Simulation summary

polar orthorhombic (Pca21) HfO2 with Gd on 6.25% of the cation sites and F on 3.12% of the anion sites, stress-free, one quasi-random Hf30Gd2O62F2 cell, uniform polarization reversal with the polar and spacer layers swapping roles
functional: r²SCAN
remark: not checked against measurements
energy of the reversed state relative to the start, with the dopants left in place: 30.7 meV per formula unit
spontaneous polarization (half the charge switched along c): 48.5 μC/cm²

polar orthorhombic (Pca21) Hf0.5Zr0.5O2 with Al on 3.12% of the cation sites, Gd on 3.12% of the cation sites and compensating vacancies on 1.56% of the O sites, stress-free, one quasi-random Hf15Zr15AlGdO63 cell, uniform polarization reversal with the polar and spacer layers swapping roles
functional: GGA-PBEsol
remark: not checked against measurements
energy of the reversed state relative to the start, with the dopants left in place: 22.2 meV per formula unit
spontaneous polarization (half the charge switched along c): 47.0 μC/cm²